First-principles data

According to hybrid DFT (HSE06), MgNbPd6 in P4/mmm, tetragonal has an average DOS within approximately ±0.4 eV of the Fermi level of 0.256 states/eV per atom. At the hybrid DFT (HSE06) level, Sc substituting for Pt in L12 FePt3 in Pm-3m (1 in 24) (remark: not the ground state) shows an average DOS within approximately ±0.4 eV of the Fermi level of 0.395 states/eV per atom, a degree of spin polarisation around E_F of -22.12 % and a maximum atom-resolved spin moment of 3.832 μB. According to optB86b-vdW, LuAgSn in P-62m has an average DOS within approximately ±0.4 eV of the Fermi level of 0.201 states/eV per atom. At the DFT (PBEsol) level, a neutral vacancy on the gold sublattice in Ni3AuO in Pm-3m, cubic (supercell size: 35 atoms) shows an average DOS within approximately ±0.4 eV of the Fermi level of 1.412 states/eV per atom. At the DFT (LDA) level, a palladium substitutional on aluminum in NiAs-type aluminum phosphide (on 1 of 24 sublattice sites) shows an average DOS within approximately ±0.4 eV of the Fermi level of 0.197 states/eV per atom. According to r2SCAN+SOC, an oxygen substitutional on nitrogen (site 4 of 7) in HfZr2Ti4N7 in R3m, rhombohedral (O doping level: 4.76%) has an average DOS within approximately ±0.4 eV of the Fermi level of 0.372 states/eV per atom. According to DFT (PBEsol), ZrTa2MoGe2 in Fmm2, orthorhombic has an average DOS within approximately ±0.4 eV of the Fermi level of 0.707 states/eV per atom. According to DFT (r2SCAN), YZr3Al8 in P3m1, trigonal has an average DOS within approximately ±0.4 eV of the Fermi level of 0.386 states/eV per atom.